Calculated properties

Formula, Space group, Theory, Bulk modulus K [GPa]
MgHg2Zn2Se5, R3m, PET-OMat-S (machine-learned potential), 47
Y3CoO, P4/mbm, PBEsol, 96